DFT results

Within transition-state theory on RPBE//r2SCAN+rVV10, the etch step (*O)3SiF + HF(g) → (*O)2SiF2 + *OH (HF breaking the Si-O back bond) on α-quartz SiO2(10-10) with a vicinal silanol density of 7.6 nm⁻² (lateral cell size: 1.31 nm²) (remark: r2SCAN+rVV10 missed its lab check on barriers; a lower path may exist) is found to have a log10 of the rate of crossing the barrier in s⁻¹ (from the gas at 1 Torr, per free site, 25 °C) of -27.8, a log10 of the rate of crossing the barrier in s⁻¹ (from the gas at 1 Torr, per free site, 250 °C) of -15.0, a log10 of the rate of crossing the barrier in s⁻¹ (from the gas at 1 Torr, per free site, 600 °C) of -8.1, a log10 of the rate constant of crossing the barrier in s⁻¹ (from the adsorbed state, 25 °C) of -21.6 and a log10 of the rate constant of crossing the barrier in s⁻¹ (from the adsorbed state, 250 °C) of -7.1.